Simulation summary

crystal  case  functional  remark  binding energy (positive if bound) relative to interstitial H 9.1 Å into the In0.5Ga0.5As (Fermi level at the VBM of In0.5Ga0.5As) [eV]  binding energy (positive if bound) relative to interstitial H 9.1 Å into the In0.5Ga0.5As (Fermi level at mid-gap of In0.5Ga0.5As) [eV]
O on As's site with added H near the interface of Al2O3 on As-terminated In0.5Ga0.5As(001)  4.4 Å into the In0.5Ga0.5As from interface 1, the upper As-terminated (001) face of In0.5Ga0.5As against Al2O3  HSE  one site in one model; its depth differs with its charge; not checked against measurements  1.08  1.08